{"compound": "Ta2Pd4Au3", "space_group": "C2/m", "method": "HSE", "remark": "doubtful: it includes the strain energy of another functional's geometry", "E_f [eV/atom]": -0.40}